First-principles data

| crystal | system | method | remark | result |
|---|---|---|---|---|
| clean Ti(0001) surface | surface Ti atom (bonded to 9 Ti, and to S of the adsorbate; 0.1 Å below the adsorbate-free surface's top heavy atom) beside reacted EtSH (split into C2H5S (on Ti) and H (on Ti)), areal coverage of 0.84 per square nanometer | PBEsol ΔSCF on r2SCAN+rVV10 geometries | its lab check passed, but had no case like this; other products may be lower | Ti 2p3/2 binding energy (referenced to the Fermi level, calibrated to one measured line) 453.53 eV; binding energy offset of the titanium 2p3/2 photoemission peak from the substrate's own peak -0.21 eV |
| bare C54-phase TiSi2(001) | surface Ti atom (bonded to 8 Si, and to F of the adsorbate; 0.1 Å above the adsorbate-free surface's top heavy atom; one of 2 alike) beside intact adsorbed TiF4, areal coverage of 0.64 per square nanometer | r2SCAN ΔSCF on r2SCAN+rVV10 geometries | its lab check passed, but had no case like this; the thin slab distorts; the surface is metastable, as it has a lower form; its calibration, in a metal, may not carry over | Ti 2p3/2 binding energy (referenced to the Fermi level, calibrated to one measured line) 454.28 eV |
| NH/TiN(111) (1 ML, bulk-continuation N sites) | Ti atom (in Cl2Ti; bonded to 2 Cl, and to 3 N of the surface) of the adsorbed product of the step N-TiCl3* + H → N-TiCl2* + HCl (earlier: TiCl4 binds at N-H and loses Cl as HCl), areal coverage of 1.08 per square nanometer | RPBE ΔSCF on r2SCAN+rVV10 geometries | its lab check passed, but had no case like this; an idealized termination; its calibration, in a metal, may not carry over; the product may have lower forms; less sure for a transition metal in a compound | Ti 2p3/2 binding energy (referenced to the Fermi level, calibrated to one measured line) 455.31 eV |